Relaxed structures from a DFT study of TiAl (P4/mmm); L10 structure, in uniaxial strain normal to (001)

They can include metastable forms, forms that only their symmetry keeps from distorting, and reference structures, such as a clean host or a free molecule. Many lattices were held, and may come from another functional.

The crystal (TiAl), relaxed in r2SCAN with its uniaxial tensile strain held at 1.2% and no other strain:
{"group": "P4/mmm", "cell": {"a": 2.811, "c": 4.111}, "sites": [["Al", "1d", 0.5, 0.5, 0.5], ["Ti", "1a", 0, 0, 0]]}

The crystal (TiAl), relaxed in r2SCAN with its uniaxial tensile strain held at 3% and no other strain:
{"group": "P4/mmm", "cell": {"a": 2.811, "c": 4.184}, "sites": [["Al", "1d", 0.5, 0.5, 0.5], ["Ti", "1a", 0, 0, 0]]}

The crystal (TiAl), relaxed in r2SCAN with its uniaxial tensile strain held at 6% and no other strain:
{"group": "P4/mmm", "cell": {"a": 2.811, "c": 4.306}, "sites": [["Al", "1d", 0.5, 0.5, 0.5], ["Ti", "1a", 0, 0, 0]]}

The crystal (TiAl), relaxed in r2SCAN with its uniaxial tensile strain held at 9% and no other strain:
{"group": "P4/mmm", "cell": {"a": 2.811, "c": 4.428}, "sites": [["Al", "1d", 0.5, 0.5, 0.5], ["Ti", "1a", 0, 0, 0]]}

The crystal (TiAl), relaxed in r2SCAN with its uniaxial tensile strain held at 12% and no other strain:
{"group": "P4/mmm", "cell": {"a": 2.811, "c": 4.549}, "sites": [["Al", "1d", 0.5, 0.5, 0.5], ["Ti", "1a", 0, 0, 0]]}

The crystal (TiAl), relaxed in r2SCAN with its uniaxial tensile strain held at 15% and no other strain:
{"group": "P4/mmm", "cell": {"a": 2.811, "c": 4.671}, "sites": [["Al", "1d", 0.5, 0.5, 0.5], ["Ti", "1a", 0, 0, 0]]}

The crystal (TiAl), relaxed in r2SCAN with its uniaxial tensile strain held at 18% and no other strain:
{"group": "P4/mmm", "cell": {"a": 2.811, "c": 4.793}, "sites": [["Al", "1d", 0.5, 0.5, 0.5], ["Ti", "1a", 0, 0, 0]]}

The crystal (TiAl), relaxed in r2SCAN with its uniaxial tensile strain held at 21% and no other strain:
{"group": "P4/mmm", "cell": {"a": 2.811, "c": 4.915}, "sites": [["Al", "1d", 0.5, 0.5, 0.5], ["Ti", "1a", 0, 0, 0]]}

The crystal (TiAl), relaxed in r2SCAN with its uniaxial tensile strain held at 24% and no other strain:
{"group": "P4/mmm", "cell": {"a": 2.811, "c": 5.037}, "sites": [["Al", "1d", 0.5, 0.5, 0.5], ["Ti", "1a", 0, 0, 0]]}

The crystal (TiAl), relaxed in r2SCAN with its uniaxial tensile strain held at 27% and no other strain:
{"group": "P4/mmm", "cell": {"a": 2.811, "c": 5.159}, "sites": [["Al", "1d", 0.5, 0.5, 0.5], ["Ti", "1a", 0, 0, 0]]}

The crystal (TiAl), relaxed in r2SCAN with its uniaxial tensile strain held at 30% and no other strain:
{"group": "P4/mmm", "cell": {"a": 2.811, "c": 5.281}, "sites": [["Al", "1d", 0.5, 0.5, 0.5], ["Ti", "1a", 0, 0, 0]]}

The crystal (TiAl), relaxed in r2SCAN with its uniaxial tensile strain held at 33% and no other strain:
{"group": "P4/mmm", "cell": {"a": 2.811, "c": 5.403}, "sites": [["Al", "1d", 0.5, 0.5, 0.5], ["Ti", "1a", 0, 0, 0]]}

The crystal (TiAl), relaxed in r2SCAN with its uniaxial tensile strain held at 36% and no other strain:
{"group": "P4/mmm", "cell": {"a": 2.811, "c": 5.524}, "sites": [["Al", "1d", 0.5, 0.5, 0.5], ["Ti", "1a", 0, 0, 0]]}

The crystal (TiAl), relaxed in r2SCAN with its uniaxial tensile strain held at 39% and no other strain:
{"group": "P4/mmm", "cell": {"a": 2.811, "c": 5.646}, "sites": [["Al", "1d", 0.5, 0.5, 0.5], ["Ti", "1a", 0, 0, 0]]}

The crystal (TiAl), relaxed in r2SCAN with its uniaxial tensile strain held at 42% and no other strain:
{"group": "P4/mmm", "cell": {"a": 2.811, "c": 5.768}, "sites": [["Al", "1d", 0.5, 0.5, 0.5], ["Ti", "1a", 0, 0, 0]]}

The crystal (TiAl), relaxed in PBEsol with its uniaxial tensile strain held at 1.2% and no other strain:
{"group": "P4/mmm", "cell": {"a": 2.796, "c": 4.088}, "sites": [["Al", "1d", 0.5, 0.5, 0.5], ["Ti", "1a", 0, 0, 0]]}

The crystal (TiAl), relaxed in PBEsol with its uniaxial tensile strain held at 3% and no other strain:
{"group": "P4/mmm", "cell": {"a": 2.796, "c": 4.161}, "sites": [["Al", "1d", 0.5, 0.5, 0.5], ["Ti", "1a", 0, 0, 0]]}

The crystal (TiAl), relaxed in PBEsol with its uniaxial tensile strain held at 6% and no other strain:
{"group": "P4/mmm", "cell": {"a": 2.796, "c": 4.282}, "sites": [["Al", "1d", 0.5, 0.5, 0.5], ["Ti", "1a", 0, 0, 0]]}

The crystal (TiAl), relaxed in PBEsol with its uniaxial tensile strain held at 9% and no other strain:
{"group": "P4/mmm", "cell": {"a": 2.796, "c": 4.404}, "sites": [["Al", "1d", 0.5, 0.5, 0.5], ["Ti", "1a", 0, 0, 0]]}

The crystal (TiAl), relaxed in PBEsol with its uniaxial tensile strain held at 12% and no other strain:
{"group": "P4/mmm", "cell": {"a": 2.796, "c": 4.525}, "sites": [["Al", "1d", 0.5, 0.5, 0.5], ["Ti", "1a", 0, 0, 0]]}

The crystal (TiAl), relaxed in PBEsol with its uniaxial tensile strain held at 15% and no other strain:
{"group": "P4/mmm", "cell": {"a": 2.796, "c": 4.646}, "sites": [["Al", "1d", 0.5, 0.5, 0.5], ["Ti", "1a", 0, 0, 0]]}

The crystal (TiAl), relaxed in PBEsol with its uniaxial tensile strain held at 18% and no other strain:
{"group": "P4/mmm", "cell": {"a": 2.796, "c": 4.767}, "sites": [["Al", "1d", 0.5, 0.5, 0.5], ["Ti", "1a", 0, 0, 0]]}

The crystal (TiAl), relaxed in PBEsol with its uniaxial tensile strain held at 21% and no other strain:
{"group": "P4/mmm", "cell": {"a": 2.796, "c": 4.888}, "sites": [["Al", "1d", 0.5, 0.5, 0.5], ["Ti", "1a", 0, 0, 0]]}

The crystal (TiAl), relaxed in PBEsol with its uniaxial tensile strain held at 24% and no other strain:
{"group": "P4/mmm", "cell": {"a": 2.796, "c": 5.009}, "sites": [["Al", "1d", 0.5, 0.5, 0.5], ["Ti", "1a", 0, 0, 0]]}

The crystal (TiAl), relaxed in PBEsol with its uniaxial tensile strain held at 27% and no other strain:
{"group": "P4/mmm", "cell": {"a": 2.796, "c": 5.131}, "sites": [["Al", "1d", 0.5, 0.5, 0.5], ["Ti", "1a", 0, 0, 0]]}

The crystal (TiAl), relaxed in PBEsol with its uniaxial tensile strain held at 30% and no other strain:
{"group": "P4/mmm", "cell": {"a": 2.796, "c": 5.252}, "sites": [["Al", "1d", 0.5, 0.5, 0.5], ["Ti", "1a", 0, 0, 0]]}

The crystal (TiAl), relaxed in PBEsol with its uniaxial tensile strain held at 33% and no other strain:
{"group": "P4/mmm", "cell": {"a": 2.796, "c": 5.373}, "sites": [["Al", "1d", 0.5, 0.5, 0.5], ["Ti", "1a", 0, 0, 0]]}

The crystal (TiAl), relaxed in PBEsol with its uniaxial tensile strain held at 36% and no other strain:
{"group": "P4/mmm", "cell": {"a": 2.796, "c": 5.494}, "sites": [["Al", "1d", 0.5, 0.5, 0.5], ["Ti", "1a", 0, 0, 0]]}

The crystal (TiAl), relaxed in PBEsol with its uniaxial tensile strain held at 39% and no other strain:
{"group": "P4/mmm", "cell": {"a": 2.796, "c": 5.615}, "sites": [["Al", "1d", 0.5, 0.5, 0.5], ["Ti", "1a", 0, 0, 0]]}

The crystal (TiAl), relaxed in PBEsol with its uniaxial tensile strain held at 42% and no other strain:
{"group": "P4/mmm", "cell": {"a": 2.796, "c": 5.737}, "sites": [["Al", "1d", 0.5, 0.5, 0.5], ["Ti", "1a", 0, 0, 0]]}

The crystal (TiAl), relaxed in RPBE with its uniaxial tensile strain held at 1.2% and no other strain:
{"group": "P4/mmm", "cell": {"a": 2.845, "c": 4.153}, "sites": [["Al", "1d", 0.5, 0.5, 0.5], ["Ti", "1a", 0, 0, 0]]}

The crystal (TiAl), relaxed in RPBE with its uniaxial tensile strain held at 3% and no other strain:
{"group": "P4/mmm", "cell": {"a": 2.845, "c": 4.227}, "sites": [["Al", "1d", 0.5, 0.5, 0.5], ["Ti", "1a", 0, 0, 0]]}

The crystal (TiAl), relaxed in RPBE with its uniaxial tensile strain held at 6% and no other strain:
{"group": "P4/mmm", "cell": {"a": 2.845, "c": 4.35}, "sites": [["Al", "1d", 0.5, 0.5, 0.5], ["Ti", "1a", 0, 0, 0]]}

The crystal (TiAl), relaxed in RPBE with its uniaxial tensile strain held at 9% and no other strain:
{"group": "P4/mmm", "cell": {"a": 2.845, "c": 4.474}, "sites": [["Al", "1d", 0.5, 0.5, 0.5], ["Ti", "1a", 0, 0, 0]]}

The crystal (TiAl), relaxed in RPBE with its uniaxial tensile strain held at 12% and no other strain:
{"group": "P4/mmm", "cell": {"a": 2.845, "c": 4.597}, "sites": [["Al", "1d", 0.5, 0.5, 0.5], ["Ti", "1a", 0, 0, 0]]}

The crystal (TiAl), relaxed in RPBE with its uniaxial tensile strain held at 15% and no other strain:
{"group": "P4/mmm", "cell": {"a": 2.845, "c": 4.72}, "sites": [["Al", "1d", 0.5, 0.5, 0.5], ["Ti", "1a", 0, 0, 0]]}

The crystal (TiAl), relaxed in RPBE with its uniaxial tensile strain held at 18% and no other strain:
{"group": "P4/mmm", "cell": {"a": 2.845, "c": 4.843}, "sites": [["Al", "1d", 0.5, 0.5, 0.5], ["Ti", "1a", 0, 0, 0]]}

The crystal (TiAl), relaxed in RPBE with its uniaxial tensile strain held at 21% and no other strain:
{"group": "P4/mmm", "cell": {"a": 2.845, "c": 4.966}, "sites": [["Al", "1d", 0.5, 0.5, 0.5], ["Ti", "1a", 0, 0, 0]]}

The crystal (TiAl), relaxed in RPBE with its uniaxial tensile strain held at 24% and no other strain:
{"group": "P4/mmm", "cell": {"a": 2.845, "c": 5.089}, "sites": [["Al", "1d", 0.5, 0.5, 0.5], ["Ti", "1a", 0, 0, 0]]}

The crystal (TiAl), relaxed in RPBE with its uniaxial tensile strain held at 27% and no other strain:
{"group": "P4/mmm", "cell": {"a": 2.845, "c": 5.212}, "sites": [["Al", "1d", 0.5, 0.5, 0.5], ["Ti", "1a", 0, 0, 0]]}

The crystal (TiAl), relaxed in RPBE with its uniaxial tensile strain held at 30% and no other strain:
{"group": "P4/mmm", "cell": {"a": 2.845, "c": 5.335}, "sites": [["Al", "1d", 0.5, 0.5, 0.5], ["Ti", "1a", 0, 0, 0]]}

The crystal (TiAl), relaxed in RPBE with its uniaxial tensile strain held at 33% and no other strain:
{"group": "P4/mmm", "cell": {"a": 2.845, "c": 5.459}, "sites": [["Al", "1d", 0.5, 0.5, 0.5], ["Ti", "1a", 0, 0, 0]]}

The crystal (TiAl), relaxed in RPBE with its uniaxial tensile strain held at 36% and no other strain:
{"group": "P4/mmm", "cell": {"a": 2.845, "c": 5.582}, "sites": [["Al", "1d", 0.5, 0.5, 0.5], ["Ti", "1a", 0, 0, 0]]}

The crystal (TiAl), relaxed in RPBE with its uniaxial tensile strain held at 39% and no other strain:
{"group": "P4/mmm", "cell": {"a": 2.845, "c": 5.705}, "sites": [["Al", "1d", 0.5, 0.5, 0.5], ["Ti", "1a", 0, 0, 0]]}

The crystal (TiAl), relaxed in RPBE with its uniaxial tensile strain held at 42% and no other strain:
{"group": "P4/mmm", "cell": {"a": 2.845, "c": 5.828}, "sites": [["Al", "1d", 0.5, 0.5, 0.5], ["Ti", "1a", 0, 0, 0]]}
